Calculations on an N atom (in C6H19GaHfN3O2; bonded to 2 C and Hf; one of 3 alike) of the adsorbed product of the step Ga-O-H* + Hf(NMe2)4 → Ga-O-Hf(NMe2)3* + HNMe2 (earlier: GaMe3 binds at O-H and loses Me as CH4, then H2O replaces the grafted group's Me with OH, releasing CH4 (twice)) on (101) face of alpha-cristobalite SiO2 carrying 4.9 hydroxyls per square nanometre as single silanols (surface concentration Γ = 0.61 nm⁻²) with r2SCAN ΔSCF on r2SCAN+rVV10 geometries (remark: its lab check passed, but had no case like this; the product may have lower forms) yield a core-level N 1s binding energy (from the vacuum level of the adsorbate-free surface, calibrated to one measured line) of 403.31 eV. Calculations on Sc-doped, O-deficient tetragonal HfO2 (P42/nmc) with Sc on 12.5% of cation sites and compensating vacancies on 3.12% of O sites (+2% biaxial strain relative to the polar phase's (001) plane, lowest-energy orientation for this phase, one Hf28Sc4O62 SQS cell) with LDA (remark: not checked against measurements; the tetragonal cell is distorted, and is tetragonal only on average) yield a calculated band gap (counting any defect levels) of 4.10 eV. Calculations on the dissociation of adsorbed Al(CH3)2Cl into adsorbed Al(CH3)2 and Cl on W(110) with rev-vdW-DF2 (remark: this method puts whole depositions too far uphill) yield a reaction energy (each species adsorbed separately) of -0.33 eV. Calculations on an O atom (bonded to 3 In at 2.03 to 2.14 Å) in amorphous In-Zn mixed oxide with a molar In-to-Zn ratio of 5:1 (pristine, quenched model 2) with LAK on r2SCAN geometries (remark: such values missed their lab check; a learned potential made the glass) yield a quadrupole coupling C_Q of ¹⁷O of 4.85 MHz. With r2SCAN+rVV10, we obtain for an unsupported 2-cation-layer Hf0.5Zr0.5O2 (-111) slab cleaved from the monoclinic P21/c phase (interleaved Hf and Zr atomic planes, adsorbate-free) (remark: not checked against measurements) a mean bond length in cation layer 1 (counted from the face with the higher vacuum level) of 2.114 Å and a mean bond length in cation layer 2 (counted from the face with the higher vacuum level) of 2.115 Å. With CCSD(T)//ωB97X-D3(BJ), we obtain for gaseous V(OH)3 (name: trihydroxovanadium) (remark: not checked against measurements) a vertical electron affinity of 0.26 eV, an adiabatic electron affinity of 0.87 eV and an anion vertical detachment energy of 1.53 eV. Calculations on a 2-atom Rh cluster on Si(111), with one CH3 on each top Si atom (unreacted with the surface) with r2SCAN+rVV10 (remark: this method missed its lab check; may include a change of the surface itself; a lower flat form between the capping groups may have been missed; rests on an intact structure that is metastable against reacting with the surface) yield an energy of the heaped or upright form less the flat-lying form of -1.27 eV. With r2SCAN ΔSCF on r2SCAN+rVV10 geometries, we obtain for an Al atom (bonded to O and 2 C, and to O of the surface) of intact adsorbed AlMe2(OiPr) on pristine surface of amorphous InGaZnO4 (surface concentration Γ = 0.86 nm⁻²) (remark: not checked against measurements; one small patch, and a learned potential made the glass) a core-level Al 2p3/2 binding-energy shift (relative to Al bonded to O and 2 C in gaseous AlMe2(OiPr)) of -0.87 eV, an initial-state part of the Al 2p3/2 shift (relative to Al bonded to O and 2 C in gaseous AlMe2(OiPr)) of 0.26 eV and a final-state (screening) part of the Al 2p3/2 shift (relative to Al bonded to O and 2 C in gaseous AlMe2(OiPr)) of -1.13 eV.